Simulation summary

[SCC-DFTB+LJ (tight binding)] C16H11N3 (space group P-1, no. 2), at 4 GPa (remark: doubtful): hole effective mass (harmonic mean over directions) = 7.154 m0
[rSCAN] ordered Cs0.5Li0.5Te0.5Se0.5 (space group P3m1, no. 156): hole effective mass (harmonic mean over directions) = 1.175 m0
[N12] aluminum bismuth oxide (AlBiO3) (space group C2/m, no. 12), on the lattice of ScBiO3: hole effective mass (harmonic mean over directions) = 1.898 m0
[r2SCAN] lanthanum lutetium aluminum oxide (LaLuAl2O6) (space group P-3m1, no. 164): hole effective mass (harmonic mean over directions) = 2.008 m0, median optical transition energy = 10.60 eV
[r2SCAN+rVV10] ordered Mg0.5Hg0.5S (space group P2_1/m, no. 11): hole effective mass (harmonic mean over directions) = 0.462 m0
[r2SCAN+rVV10] PtSi2O4 (space group P21/c), -1% uniaxial strain along [100] (remark: doubtful): hole effective mass (harmonic mean over directions) = 0.679 m0
[r2SCAN] lithium silver lead sulfide (LiAgPb2S3) (space group Cm, no. 8): hole effective mass (harmonic mean over directions) = 0.630 m0, G_VRH = 14.52 GPa, VRH Young's modulus = 37.39 GPa, νH = 0.288, speed of sound (longitudinal, polycrystalline) = 2.809 km/s
[TASK] Be3Zn3Se5Te (space group P3m1, no. 156): hole effective mass (harmonic mean over directions) = 0.344 m0
[r2SCAN] Na3TeF (space group Pm-3m, no. 221), +1.5% biaxial strain in the (001) plane, other dimensions held: hole effective mass (harmonic mean over directions) = 0.827 m0, strain-induced change in total energy = 2.882 meV per atom, average of the two in-plane principal stresses (tension taken as positive) = 1.245 GPa
[rSCAN] RbN3 (space group R-3m) (remark: doubtful): hole effective mass (harmonic mean over directions) = 2.241 m0
[r2SCAN] strontium gallium arsenide (Sr3Ga2As4) (space group C2/c, no. 15), +0.8% biaxial strain in the (100) plane: hole effective mass (harmonic mean over directions) = 0.268 m0, strain-induced change in total energy = 0.939 meV per atom, average of the two in-plane principal stresses (tension taken as positive) = 0.759 GPa
[r2SCAN] ordered AlSb0.25As0.75 (space group Amm2, no. 38): hole effective mass (harmonic mean over directions) = 0.251 m0
[r2SCAN] CuPt-ordered GaP0.5As0.5 (space group R3m, no. 160), at 2 GPa: hole effective mass (harmonic mean over directions) = 0.183 m0
[r2SCAN] lithium tantalum ruthenium silicide (LiTaRuSi) (space group F-43m, no. 216): hole effective mass (harmonic mean over directions) = 0.603 m0, G_VRH = 98.76 GPa, VRH Young's modulus = 254.2 GPa, second-order elastic constant C11 = 278.5 GPa, second-order elastic constant C12 = 159.4 GPa
[HSE06+D3(BJ)] C4H21NO6 (space group P21/m) (remark: doubtful): hole effective mass (harmonic mean over directions) = 4.944 m0
[HSE06+D3] C6H8O4 (space group P1, no. 1), +3.6% biaxial strain in the (010) plane (remark: doubtful): hole effective mass (harmonic mean over directions) = 4.549 m0